## vanadium monoxide (Cmcm)
r²SCAN+U results
shear modulus: 108 GPa
Young's modulus: 272 GPa

## FeOsO4 (P2/c)
r2SCAN meta-GGA results
shear modulus: 56 GPa
Young's modulus: 152 GPa

## CuMn3F8 (C2/m)
r²SCAN+U results
shear modulus: 30 GPa
Young's modulus: 77 GPa

## Mo$_{4}$Cr$_{2}$O$_{9}$ (P$\bar{3}$)
r²SCAN+U results
shear modulus: 80 GPa
Young's modulus: 212 GPa